First-principles data

monoclinic In2GaAlO6 (Cm) | DFT (PBEsol) | wavenumber of the lowest-lying optical phonon at the Brillouin zone centre (negative if imaginary): 40.71 cm-1 | mean high-frequency relative permittivity: 4.430 | long-wavelength index of refraction (isotropic average): 2.105
1T-SnSe2 (P-3m1), ε_biax = +2.4% in the (0001) plane, all other strains zero | PBE+D3(BJ) | wavenumber of the lowest-lying optical phonon at the Brillouin zone centre (negative if imaginary): 121.4 cm-1